formula  space group  system  theory  atomic volume [Å^3/atom]
monoclinic MgSn3Zn2O6  Pm  -0.5% (001) biaxial strain  MACE-MPA-0+D3(BJ) (machine-learned potential)  15.1